r2SCAN+U and HSE06 predicts that Bi2CuFeO6 in R3 has a largest ωLO among the polar modes of 601 cm⁻¹. r²SCAN predicts that double perovskite barium zinc tungstate (at 600 K) has a median mean free path Λ of thermal energy carriers of 4.5 nm, a κ-weighted median phonon speed of 2.6 km s⁻¹ and a median relaxation time τ of the heat carriers of 2.1 ps. r2SCAN+U gives FeAs3O9 in Cc (at 300 K) a median mean free path Λ of thermal energy carriers of 34 nm, a κ-weighted median phonon speed of 2.6 km s⁻¹ and a median relaxation time τ of the heat carriers of 12 ps. r2SCAN+U gives LuNi2O4 in Fd-3m (remark: has imaginary modes; may be too low, without LO-TO splitting) a maximum phonon frequency of 686 cm⁻¹. HSE06+SOC predicts that holes in Al2TiO5 in Cmc21 has a Seebeck coefficient at 900 K and a carrier concentration of 1e+18 cm⁻³ of 870 μV K⁻¹, a Seebeck coefficient at 900 K and a carrier concentration of 1e+19 cm⁻³ of 672 μV K⁻¹, a Seebeck coefficient at 900 K and a carrier concentration of 1e+20 cm⁻³ of 473 μV K⁻¹ and a Seebeck coefficient at 900 K and a carrier concentration of 1e+21 cm⁻³ of 277 μV K⁻¹. r2SCAN+rVV10 gives MnSnS3 in Pnma (at 300 K) (remark: metallic, and in good metals electrons carry most of the heat; the lattice part leaves out scattering by electrons, so may be too high) a lattice contribution to the thermal conductivity of 1.8 W/mK, a kL (no isotope scattering) of 1.9 W/mK, a κL at 100 nm grain size of 1.6 W/mK, a phononic thermal diffusivity of 0.98 mm²/s, a ρc_v of 1.89 MJ/(m³ K) and a heat-capacity-weighted anharmonic linewidth-to-frequency ratio in percent of 3.0. r2SCAN+rVV10 predicts that Cs2UO2Se2 in C2/m has a vibrational Helmholtz energy A_vib at 50 K of 33 meV/atom, a vibrational Helmholtz energy A_vib at 100 K of 26 meV/atom, a vibrational Helmholtz energy A_vib at 200 K of 0.0 meV/atom, a vibrational Helmholtz energy A_vib at 298 K of -36 meV/atom, a vibrational Helmholtz energy A_vib at 600 K of -189 meV/atom and a vibrational Helmholtz energy A_vib at 1000 K of -449 meV/atom. r²SCAN predicts that BaSrSi2 in Amm2 has a median phonon energy weighted by contribution to the resistivity at 77 K of 13 meV.